Simulation summary

amorphous phase of Ti45Si30C25, liquid-quenched by r²SCAN on PBEsol geometries (remark: some light atoms bonded to each other; a learned potential made the glass) => density of states at the Fermi energy N(EF) 0.48 states/(eV atom)
Al2Sc in Fd-3m, free-standing 1.07 nm thick (100) film, 11 atomic layers, both faces Al-terminated by PBEsol on rescaled r²SCAN geometries => DOS at EF 0.782 states/(eV atom)
tetragonal niobium monophosphide (NbP) in I4_1md, free-standing 1.09 nm thick (112) film, 10 atomic planes, different top and bottom terminations (top: Nb), ordered array of 3.4 F adatoms per nm² on the upper surface by PBEsol on rescaled r²SCAN geometries (remark: functionals differ widely on its moments) => density of states at the Fermi energy per conductor atom 0.475 states/(eV atom)
tetragonal zirconium trialuminide (Al3Zr) in I4/mmm, randomly placed interstitial N atoms, D0_23 structure, 5.8 defects per 100 lattice sites by LDA on PBEsol geometries (remark: the interstitials may not be on their most stable site) => DOS at EF 0.27 states/(eV atom)
trigonal Pt2Al3 in P-3m1, free-standing 0.49 nm diameter [2-1-10] nanowire, 5 atoms/cell, cell formula Al3Pt2 by r2SCAN (remark: partly reconstructed from the ideal cut) => DOS at EF 0.323 states/(eV atom)
amorphous phase of Ta60Al15C25, liquid-quenched by r²SCAN on PBEsol geometries (remark: a learned potential made the glass) => density of states at the Fermi energy N(EF) 0.45 states/(eV atom)
WC in P-6m2, free-standing 1.28 nm thick (0001) film, 9 atomic layers, both faces W-terminated, with 6.8 N atoms/nm² adsorbed in an ordered layer on the top face by PBEsol on rescaled r²SCAN geometries => density of states at the Fermi energy per conductor atom 0.298 states/(eV atom)
TaSi2 in P6222, free-standing 0.37 nm thick (10-10) film, 5 atomic layers, both faces Si-terminated and cut 0.66 Å above the next Si layer by PBEsol on rescaled r²SCAN geometries => DOS at EF 0.511 states/(eV atom)
hexagonal vanadium disilicide (VSi2) in P6_222, free-standing 0.95 nm diameter [0001] nanowire, 36 atoms/cell, cell formula V12Si24 by PBEsol on rescaled r²SCAN geometries => DOS at EF 0.697 states/(eV atom)
orthorhombic titanium disilicide (TiSi2) in Fddd, randomly placed Ru atoms on Ti sites, 19% of Ti sites, equivalent to 6.2 per 100 total lattice sites by LDA on PBEsol geometries => DOS at EF 0.36 states/(eV atom)
tetragonal diplatinum silicide (Pt2Si) in I4/mmm, free-standing 3.08 nm thick (001) film, 21-atomic-layer slab with two Si-terminated surfaces by RPBE on rescaled r²SCAN geometries => DOS at EF 0.253 states/(eV atom)
TaP in I41md, free-standing 1.83 nm thick (100) film, 11 atomic layers by RPBE on rescaled r²SCAN geometries (remark: functionals differ widely on its moments) => DOS at EF 0.207 states/(eV atom)
hexagonal elemental ruthenium (Ru) in P6_3/mmc, randomly placed Ar atoms on Ru sites, 3.1 defects per 100 lattice sites by LDA on PBEsol geometries => DOS at EF 0.83 states/(eV atom)
cubic aluminium (Al) in Fm-3m, randomly placed Ge atoms on Al sites, 12.0 defects per 100 lattice sites by r²SCAN on PBEsol geometries => DOS at EF 0.38 states/(eV atom)
tetragonal ditungsten nitride (W2N) in I4_1/amd, free-standing 0.8 nm diameter [100] nanowire, 18 atoms/cell, cell formula W12N6 by PBEsol + non-self-consistent spin-orbit coupling on rescaled r²SCAN geometries (remark: partly reconstructed from the ideal cut) => DOS at EF 0.639 states/(eV atom)
Pd2Al3 in P-3m1, free-standing 3.1 nm thick (0001) film, 30 atomic layers, both faces Al-terminated and cut 1.02 Å above the next Pd layer by PBEsol + non-self-consistent spin-orbit coupling on rescaled r²SCAN geometries => DOS at EF 0.254 states/(eV atom)
amorphous Ti45Si30N25, melt-quenched by r²SCAN on PBEsol geometries (remark: a learned potential made the glass) => density of states at the Fermi energy N(EF) 0.44 states/(eV atom)
tetragonal moly disilicide (MoSi2) in I4/mmm, free-standing 1.19 nm thick (101) film, 12 atomic planes, both surfaces ending in Si 0.99 Å above the adjacent Mo plane as cut, ordered H overlayer adsorbed on the upper surface at a coverage of 7.4 atoms nm⁻² by r2SCAN => density of states at the Fermi energy per conductor atom 0.305 states/(eV atom)
NiSi in Pnma, randomly placed Sn atoms on Si sites, 12.0 per 100 lattice sites, or 24% of the Si sites by PBEsol => DOS at EF 0.30 states/(eV atom)
cubic platinum dialuminide (PtAl2) in Fm-3m, free-standing 0.83 nm thick (110) film, number of atomic layers N = 4 by RPBE on rescaled r²SCAN geometries => DOS at EF 0.448 states/(eV atom)
orthorhombic iridium monosilicide (IrSi) in Pnma, free-standing 1.33 nm diameter [010] nanowire, 32 atoms/cell, cell formula Ir16Si16 by PBEsol on rescaled r²SCAN geometries => DOS at EF 0.568 states/(eV atom)
cubic molybdenum (Mo) in Im-3m, randomly placed F atoms on Mo sites, 12.0 defects per 100 lattice sites by PBEsol (remark: the lattice partly rebuilt itself on relaxing) => DOS at EF 0.65 states/(eV atom)
amorphous Ru36Ta24C40, melt-quenched by r²SCAN on PBEsol geometries (remark: some light atoms bonded to each other; a learned potential made the glass) => density of states at the Fermi energy N(EF) 0.44 states/(eV atom)
cubic copper (Cu) in Fm-3m, randomly placed W atoms on Cu sites, 12.0 defects per 100 lattice sites by LDA on PBEsol geometries => DOS at EF 0.46 states/(eV atom)
tetragonal tantalum monoarsenide (TaAs) in I4_1md, free-standing 0.59 nm thick (001) film, 4 atomic planes, different top and bottom terminations (top: Ta), ordered array of 8.4 H adatoms per nm² on the upper surface by RPBE on rescaled r²SCAN geometries (remark: functionals differ widely on its moments) => density of states at the Fermi energy per conductor atom 0.794 states/(eV atom)
amorphous phase of Ta54Si36N10, liquid-quenched by r²SCAN on PBEsol geometries (remark: a learned potential made the glass) => density of states at the Fermi energy N(EF) 0.44 states/(eV atom)
cubic cobalt disilicide (CoSi2) in Fm-3m, randomly placed Al atoms on Si sites, 4% of Si sites, equivalent to 2.9 per 100 total lattice sites by LDA on PBEsol geometries => DOS at EF 0.37 states/(eV atom)
tetragonal ditantalum silicide (Ta2Si) in I4/mcm, free-standing 0.39 nm thick (101) film, atomic layers: 6, termination: Ta on Si (both surfaces), as-cut outer layer spacing: 0.34 Å by RPBE on rescaled r²SCAN geometries => DOS at EF 0.959 states/(eV atom)
NiAl in Pm-3m, randomly placed Ag atoms on Al sites, 11.8 per 100 lattice sites, or 24% of the Al sites by PBEsol => DOS at EF 0.49 states/(eV atom)
ZrSi2 in Cmcm, antisite disorder, long-range order parameter 0.49, where 1 is ordered and 0 random by r²SCAN on PBEsol geometries (remark: the lattice partly rebuilt itself on relaxing; a cell changed shape, which a film might not allow; not fully relaxed) => DOS at EF 0.39 states/(eV atom), total energy per atom referenced to the perfect lattice 0.358 eV per atom
orthorhombic palladium monosilicide (PdSi) in Pnma, free-standing 0.86 nm thick (010) film, number of atomic layers N = 5 by PBEsol on rescaled r²SCAN geometries => DOS at EF 0.432 states/(eV atom)
cubic nickel (Ni) in Fm-3m, free-standing 1.1 nm thick (110) film, number of atomic layers N = 9 by PBEsol => DOS at EF 1.87 states/(eV atom)